OFR2 run on BiCd₂Cs₂Sb in P4mm finished: calculated electronic band gap = 0.00 eV
DFT-LDA run on HfVSe4 in P-3m1 finished: calculated electronic band gap = 0.00 eV
r2SCANh run on CdHgSe2 in P-4m2, 2 + 2 superlattice finished: calculated electronic band gap = 0.63 eV
HSE06 hybrid DFT run on rutile TiO2 in P42/mnm finished: calculated electronic band gap = 3.42 eV; vs observed: band gap = 3.0 eV (rutile)